DFT results

compound  symmetry  system  functional  remark  total magnetic moment per cell [μ_B]  maximum spin magnetic moment on a single atom [μ_B]
MgGeP2  I-42d  Ag substituting for Mg, 1 in 10  PBEsol  doubtful  0.295  0.036
MgCrGaS<sub>4</sub>  Imma  neutral gallium antisite on the chromium site, 28-atom cell  LDA  -  9  2.665
Ba<sub>2</sub>NiTe<sub>4</sub>O<sub>10</sub>Cl<sub>2</sub>  P-1  neutral oxygen vacancy (site 1 of 5), 38-atom cell  r²SCAN  -  4  1.647
Ba<sub>2</sub>CrNbO<sub>6</sub>  Fm-3m  scandium-for-chromium substitution, 1 in 4  PBEsol  not the ground state  9  2.399
sulfur(VI) oxide  P2<sub>1</sub>/c  copper-for-sulfur substitution, 12.5% Cu  r2SCAN+rVV10  -  3  1.134
MgZnGa<sub>4</sub>O<sub>8</sub>  C2/m  cadmium-for-gallium substitution (4-fold site), 1 in 8  r2SCAN+D4  -  1  0.256
copper iron diselenide  P-42m  magnesium-for-copper substitution (6-fold site), 1 in 8  N12  doubtful  0.001  2.902
stannite CZGeSe  -  cobalt-for-germanium substitution, 1 in 4  PBEsol  doubtful: the moment doesn't fit the electron count, so bands are partly filled on this k-mesh  2.111  1.591